| compound | space group | system | measured | method | remark | result |
|---|---|---|---|---|---|---|
| orthorhombic Pd5Zn | Cmmm | - | - | DFT (LDA) | - | electronic DOS in a window of about ±0.2 eV centered on the Fermi energy 1.032 states/eV per atom |
| hexagonal zirconium disulfide | P63mc | - | - | HSE06+D3 | - | calculated minimum vertical band gap 2.571 eV |
| monoclinic BeCuGaSe3 | Cm | - | - | DFT (r2SCAN) | - | me* 0.16 m_e |
| monoclinic O7Pb2SrZr | C2 | - | - | DFT (PBEsol) | - | volume per atom 13.9 Å^3/atom |
| orthorhombic Ag3Sb | Pmmn | - | Ag3Sb (phase not stated): band gap 0 eV (metallic, no gap) | hybrid DFT (HSE06) | - | calculated band-gap energy 0.00 eV |
| Cd2I3Cl3 | C2 | +3% biaxial strain in the (001) plane | - | DFT (PBEsol) | - | density 3.384 g cm⁻³; mean nearest-neighbour distance 2.574 angstrom; shortest bond length from Cl to its first coordination sphere 2.490 angstrom; maximum first-shell Cl–neighbour separation r_max 2.559 angstrom |
| tetragonal IrTi4 | I4/m | - | - | MACE-MPA-0 (machine-learned potential) | without LO-TO splitting | highest Γ-point phonon frequency 245 cm⁻¹ |
| monoclinic Al2CoNi3 | P2/m | - | - | MACE-MPA-0 (machine-learned potential) | without LO-TO splitting | highest Γ-point phonon frequency 318 cm⁻¹ |
| RaAg2Cl6 | Immm | - | - | PET-MAD-S 1.6 (machine-learned potential) | without LO-TO splitting | highest Γ-point phonon frequency 289 cm⁻¹ |
| hexagonal yttria | P-3m1 | at a pressure of 8 GPa | Y2O3 (cubic, Ia-3) at ambient pressure: static permittivity 15 | DFT (PBEsol) | - | static dielectric constant 16.5 |
| tetragonal As4HgMgSi2 | I-4 | lattice parameters set to MgHgSi2P4 values | - | GLLB-SC | - | calculated band-gap energy 2.11 eV |
| L12 InPt3 | Pm-3m | - | - | DFT (r2SCAN) | - | formation energy from the elements -0.43 eV atom⁻¹ |